hexagonal NbCrSe2 (space group P-6m2), -1% equibiaxial strain in (10-10) by GGA-PBEsol (remark: not the ground state) → lattice constant c 8.171 Å, mass per unit volume 6.272 g/cc, mean nearest-neighbour distance 2.454 Å, minimum first-shell distance around Nb 2.557 Å, first-shell Nb bond distance (max.) 2.565 Å, ε_⊥ (normal to the (10-10) plane) 0.543 %